r²SCAN+rVV10 run on aminated monoclinic HfO2(001), with 3.8 bridging NH2 and 3.8 bridging OH per nm², reaction N-H* + Hf(NMe2)4 → N-Hf(NMe2)3* + HNMe2 (Hf(NMe2)4 = tetrakis(dimethylamido)hafnium), 1.06 nm² cell (remark: the slab has a lower form) finished: q_B(reacting H, TS) from Bader charge analysis = 0.47 e, q_B(reacting Hf, TS) from Bader charge analysis = 2.50 e